Nb2O5 (C2) by r²SCAN → bulk modulus 163 GPa